Si(100)-(2×1) surface with one NH2 and one H per dimer and all NH2 groups aligned on one side of the row, reaction N-H* + MoO2Cl2 → N-MoOCl2(OH)*, surface cell area 1.18 nm², p = 10 Pa; transition-state theory on rev-vdW-DF2//r²SCAN+rVV10 (remark: this method missed its lab check on sticking probabilities; a spin crossing wasn't calculated; other bonds change too; the saddle may be that of another motion); log10 k_fwd (k_fwd in s⁻¹, adsorbed reactant) at 250 °C: 8.0
bare TiN(100) slab, MoCl5 adsorbed on a full inhibitor layer of iodoethane (bound by EtI → C2H5* + I*; 1.7 per nm²), less one molecule per cell,, slab cell with a surface area of 1.78 nm²; transition-state theory on r²SCAN+rVV10 (remark: not checked against measurements; its electronic state is in doubt; the inhibitors move aside, over an unknown barrier; with estimated vibrations); Arrhenius parameter Ea of molecular desorption at 400 °C: 6.12 eV; log10(A_des / s⁻¹) for molecular desorption at 400 °C: 19.3; log10 k_des (k_des in s⁻¹) for desorption of the intact molecule at 250 °C: -39.7; log10 k_des (k_des in s⁻¹) for desorption of the intact molecule at 400 °C: -26.5; log10 k_des (k_des in s⁻¹) for desorption of the intact molecule at 550 °C: -18.2